Within HSE06, Li12Nb4PO13 (space group P1) is found to have a calculated gap between the highest occupied and lowest unoccupied levels of 0.000 eV and a largest atomic spin magnetic moment of 0.135 Bohr magnetons.
Within r²SCAN, Bi substituting for S (site 4 of 4) in Cd4HgS4Se (space group P1) (1 in 12) is found to have a lattice parameter along the a axis of 4.234 Å, a unit-cell edge length b of 5.989 Å, a lattice parameter c of 11.18 Å, an avg. dopant–NN distance (4 neighbors) of 2.837 Å and a volumetric strain based on volume per atom of 2.517 %.
Within PBEsol+DMFT, SrB2NbO6 (space group R-3) is found to have a maximum dynamically screened moment of a d shell in the paramagnetic state of 0.911 Bohr magnetons and a largest unscreened (instantaneous) d-shell local moment of 1.477 Bohr magnetons.
The neutral point defect Si_Ge (site 1 of 2) in ZrGe2Si3N8 (space group Cc) (simulation box of 28 atoms) was studied in LDA, where its calculated max. energy gap near E_F equals 2.885 eV and its calculated gap between the highest occupied and lowest unoccupied levels equals 2.885 eV.
The neutral point defect V_Cu in Y2CuGeBi (space group P6_3/mmc) (30-site supercell, all Δμ = 0 relative to the elemental phases) was studied in MACE-MPA-0 (machine-learned potential), where its formation enthalpy equals 0.89 eV.
The (010) surface of LiLa2O3H (space group Immm) (9.3 Å film) was studied in PBEsol, where its electron affinity equals 1.80 eV.
The point defect Sn_Al (site 2 of 5) in RuPt2Ni2Al5 (space group P4mm) (Sn doping level: 10%) was studied in HSE06, where its density of states N(E) averaged over approximately E_F ± 0.4 eV equals 0.270 states/eV per atom.
Within PBEsol, Zr2Ta3NbN2 (space group P4mm) is found to have an atomic volume of 15.0 Å^3/atom.
The point defect Zn_In in a sheet of InGeS3 (sublattice concentration 1/8) was studied in PBEsol, where its WF equals 6.23 eV.
The (10-11) surface of Ag5Al2 (space group R-3m) (10.0 Å thin film) was studied in vdW-DF3-opt1 (remark: doubtful: the cells may differ in a second way, such as a distortion that only some of them made, so their differences needn't come from the stated change), where its density of states N(E) averaged over approximately E_F ± 0.2 eV equals 0.329 states/eV per atom.
The (0001) surface of Sc3Zr (space group P6_3/mmc) (5.1 Å thin film) was studied in HSE06 (remark: doubtful: it includes the strain energy of another functional's geometry), where its γ_surf equals 1.34 J m⁻².
The point defect Cl_Br in Rb2PdI2Br4 (space group I4/mmm) (sublattice concentration 1/16) was studied in RS-DDH, where its calculated max. energy gap near E_F equals 1.306 eV and its calculated gap between the highest occupied and lowest unoccupied levels equals 1.306 eV.
YFeC (space group P4_2/mmc) was studied in LDA, where its density of states N(E) averaged over approximately E_F ± 0.4 eV equals 0.808 states/eV per atom, its degree of spin polarisation around E_F equals -42.03 % and its largest atomic spin magnetic moment equals 1.451 Bohr magnetons.
B5P2AsSb2 (space group P1) was studied in HSE03, where its shear sound speed (polycrystalline) equals 5.042 km s⁻¹ and its θ_D from the mean sound velocity equals 679.8 K.
Within PBEsol, the (001) surface of KHSe3 (space group P-1) (6.3 Å film) is found to have a γ_surf of 0.22 J m⁻².
A 2D form of HfNAt was studied in HSE06, where its electron affinity equals 3.61 eV.
Within BEEF-vdW, InGaAl3Sb5 (space group Cm) is found to have a harmonic mean of the directional hole effective masses of 0.126 m₀.
Within BEEF-vdW, the neutral point defect V_Ca in CaPdO3 (space group Cmcm) (30-site supercell, all Δμ = 0 relative to the elemental phases) (remark: doubtful: it includes the strain energy of another functional's geometry) is found to have a formation enthalpy of 7.71 eV.
The neutral point defect H_i in LiCl (space group P6_3/mmc) (simulation box of 48 atoms) was studied in HLE16, where its calculated gap between the highest occupied and lowest unoccupied levels equals 3.881 eV.
Within HSE06, Mg5Zr4 (space group I4/mmm) is found to have a density of states N(E) averaged over approximately E_F ± 0.2 eV of 0.460 states/eV per atom.
Within r²SCAN, the point defect Ag_Zr in rock salt ZrC (sublattice concentration 1/16) is found to have a lattice parameter along the a axis of 4.712 Å, an avg. dopant–NN distance (6 neighbors) of 2.442 Å and a volumetric strain based on volume per atom of 0.006 %.
Within r²SCAN, the neutral point defect V_S (next to 3 Be and 1 Zn) in Be2Zn3S3Se2 (space group R3m) (simulation box of 40 atoms) is found to have an average outward displacement of the defect's nearest neighbors of -0.046 Å and a maximum change in position of a host atom of 0.816 Å.
The (010) surface of CoPS (space group P21/c) (10.7 Å film) was studied in SG4, where its ionisation energy equals 4.89 eV.
Within HSE06+D3(BJ), I substituting for S (site 4 of 4) in 6R-TaS2 (space group R3m) (1 in 16) (remark: doubtful: this method may have relaxed the cell to another structure than the given one) is found to have a substitution energy of 1.00 eV.